Within HSE06 ΔSCF on r2SCAN+rVV10 geometries, an N atom (in C4H13MoN2; bonded to 2 C and Mo; N-C 1.46 Å, N-Mo 1.90 Å) of the adsorbed product of the step O-Mo(NMe2)3* → O-MoH(NMe2)2* + MeN=CH2 (earlier: Mo(NMe2)4 binds at O-H and loses NMe2 as HNMe2) on (101) surface of α-cristobalite SiO2 with a single-silanol density of 4.9 nm⁻² (coverage 0.61 × 10¹⁴ cm⁻²) (remark: not checked against measurements; not fully relaxed in its magnetic state; the product may have lower forms) is found to have a core-level N 1s binding-energy shift (relative to N bonded to 2 C and Mo in gaseous Mo(NMe2)4) of 0.97 eV.